Simulation summary

According to r²SCAN+rVV10, tetragonal Pd2Bi (I4/mmm, No. 139) has a magnetization M of 0.00 μ_B/atom.
At the r2SCAN meta-GGA level, rhombohedral La3BiS6 (R-3, No. 148) shows a magnetization M of 0.00 μ_B/atom.
At the r2SCAN meta-GGA level, Ti3CN2 (Immm) shows a magnetization M of 0.00 μ_B/atom.
At the r²SCAN+rVV10 level, tetragonal MnFeGa2 (P4/mmm, No. 123) shows a magnetization M of 0.00 μ_B/atom.
At the r2SCAN meta-GGA level, hexagonal KSi2O3N (P6322, No. 182) shows a magnetization M of 0.00 μ_B/atom.
According to B3LYP, rhombohedral Zn3BeS4 (R3m, No. 160) has a magnetization M of 0.00 μ_B/atom.
At the DFT (PBEsol) level, Cu2TeSe2 (C2/m) shows a magnetization M of 0.00 μ_B/atom.
At the revTPSS level, tetragonal Zr2Co2In (P4/mbm, No. 127) shows a magnetization M of 0.00 μ_B/atom.
According to r2SCAN meta-GGA, BiGaSe3 (P21/m) has a magnetization M of 0.00 μ_B/atom.
At the r²SCANh level, Ca5ZnO6 (C2/m) shows a magnetization M of 0.00 μ_B/atom.
At the r²SCAN+D4 level, Sb4S3 (Pnma) shows a magnetization M of 0.00 μ_B/atom.
At the r2SCAN meta-GGA level, Nb6Ni16Si7 G phase shows a magnetization M of 0.00 μ_B/atom.
According to r2SCAN meta-GGA, rhombohedral Nd2SnI2 (R-3m, No. 166) (remark: 4f moments left out) has a magnetization M of 0.00 μ_B/atom.
According to r2SCAN meta-GGA, monoclinic TiNb2C3 (C2/m, No. 12) has a magnetization M of 0.00 μ_B/atom.
At the r²SCAN+rVV10 level, triclinic potassium plumbite (K2PbO2) (P-1, No. 2) shows a magnetization M of 0.00 μ_B/atom.
According to r2SCAN meta-GGA, Lu11Ge10 (I4/mmm) has a magnetization M of 0.00 μ_B/atom.